Calculated properties

ordered Hf0.5Zr0.5 in C2/m | DFT-r2SCAN | field gradient Vzz (Hf) 9.23 ×10²¹ V/m² | field gradient's asymmetry (Hf) 0.06 | quadrupole coupling size (Hf) 752 MHz | highest NQR line (Hf) 161 MHz | field gradient Vzz (Zr) 4.83 ×10²¹ V/m² | field gradient's asymmetry (Zr) 0.05
Mg2Ag5 in C2/c | DFT-r2SCAN | colour CIELAB (L*) 95 | colour CIELAB (a*) 0.00 | colour CIELAB (b*) 6 | colour CIELAB (C*) 6
Sr2NiSbN in P4/mmm | DFT-r2SCAN | states at Fermi level with spin-orbit coupling 0.33 per eV per atom
MgIr in C2/m | DFT-r2SCAN | mean Bader basin volume (Mg) 5.3 Å³ | mean Bader basin volume (Ir) 25.4 Å³
K2CuVTe4 in Fddd | r2SCAN+rVV10 | field gradient Vzz (Te) -9.85 ×10²¹ V/m² | field gradient's asymmetry (Te) 0.83
AgTeSeCl in P2_1/c | r2SCAN+rVV10 | formation energy -0.36 eV/atom
Ba5Tm8Zn4O21 in I4/m | DFT-r2SCAN | elastic constant (C11) 249 GPa | elastic constant (C12) 82.6 GPa | elastic constant (C13) 70.1 GPa | elastic constant (C33) 310 GPa | elastic constant (C44) 45.9 GPa | elastic constant (C66) 65.2 GPa
Ba2AlV2F11 in P3_2 | r2SCAN+U | mean electron effective mass 1.30 m_e
SrCa2BN3 in P4/mmm | DFT-HSE06 | theoretical least direct gap 0.92 eV | theoretical band gap with spin-orbit coupling 0.88 eV
Cu(C3H4O3N)2·2H2O in P-1 | r2SCAN+rVV10 | bulk modulus 20 GPa
Na3Ti2VSe6 in C2/m | r2SCAN shifted to the HSE06 gap | theoretical onset above band gap 0.22 eV | onset of direct absorption at 10 per μm 1.47 eV | direct absorption at 589 nm 20 per μm | efficiency of an ideal solar cell 0.5 μm thick by direct absorption 24.4 %
CsAgTcF6 in P-31c | DFT-r2SCAN | energy above hull 24 meV/atom | cohesive energy 4.06 eV/atom | density 3.91 g/cm³
Ta13Mo3 in Amm2 | DFT-r2SCAN | nearest neighbours (Ta–Mo) 2.75 Å
V2MoCr3 in Cmmm | DFT-r2SCAN | permittivity at 633 nm (ε1) 18 | permittivity at 633 nm (ε2) 32
Pd5Ga3 in Pbam | DFT-r2SCAN | shear modulus 40.7 GPa | Young's modulus 113 GPa | Poisson ratio 0.38 | density 10.6 g/cm³ | hydrostatic bulk modulus 161 GPa | universal anisotropy index 0.51
Sc6SnAs3P2 in C2/m | DFT-r2SCAN | states at Fermi level with spin-orbit coupling 0.22 per eV per atom